First-principles data

At the HISS level, interstitial oxygen near the interface between amorphous Al₂O₃ and the underlying amorphous InGa₃Zn₂O₈ (2.9 Å into the amorphous Al2O3 from interface 2, bonded to 4 Al at charge +2, bonded to 3 Al at charge -2) (remark: one site in one model; a metastable level in HSE06; the defect moves or rebonds away from this site; the same calculation in HSE06 missed its lab check) shows a (+2/+1) charge transition level above the a-InGa₃Zn₂O₈ VBM of 1.66 eV.

According to ωB97X-D3(BJ), gaseous TiCpH⁺ (doublet, cation of: (cyclopentadienyl)hydridotitanium) has a Hirshfeld atomic charge of Ti of 0.82 e, a net Hirshfeld charge on the C₅H₅ ligand of 0.33 e, a Hirshfeld atomic charge of the terminal H on the Ti centre of -0.15 e, a Hirshfeld spin population ρ_spin(Ti) of 0.99, a Hirshfeld spin population of the cyclopentadienyl (Cp) group of 0.04 and a Hirshfeld atomic spin population of the lone hydrogen atom on the central titanium of -0.02.

According to r2SCAN, an O atom (bonded to 4 In; to 3 In without the defect; 3.97 Å from the defect) at interstitial H (charge -1; as a hydroxyl; nearest metals In at 2.6 Å, In at 2.7 Å, In at 2.8 Å, In at 2.8 Å and In at 3.1 Å) in amorphous In₂O₃ (a-In₂O₃) (remark: not checked against measurements; a learned potential made the glass; it may ionize in a larger cell; metals trap two of the electrons, and in HSE06 such forms are almost never as stable as charge +1; includes a lasting rearrangement of the glass; without the cell's charged background, about 0.2 eV higher per unit of positive charge; with the core hole its sign may differ) has an O 1s BE shift (initial state only) vs. mean O BE of the defect-free film of 0.05 eV and a ΔEB(O 1s, initial state) with respect to the same site in the defect-free cell of 0.15 eV.

At the transition-state theory on optB88-vdW//r2SCAN+rVV10 level, the reaction HfCp2Me2 → Hf(C5H5)2Me* + Me* (HfCp2Me2 = bis(cyclopentadienyl)dimethylhafnium) at a full inhibitor layer of trimethoxy(propyl)silane (bound by Si(nPr)(OMe)3 → SiC5H13O2* + CH2O* + ½ H2; 2.0 per nm²) on W(110) (clean surface) (1.48 nm² cell, gas at 10 Pa) (remark: not checked against measurements; a product has no bond to the surface, and might desorb; an unconfirmed saddle; the inhibitors move aside, over an unknown barrier; the product can fall back, so it assumes a further step that takes 1 s; with estimated vibrations) shows a log10(r_net / s⁻¹) per site at 150 °C, competing reactions neglected of -13.0, a log10(r_net / s⁻¹) per site at 250 °C, competing reactions neglected of -13.7 and a log10(r_net / s⁻¹) per site at 350 °C, competing reactions neglected of -14.1.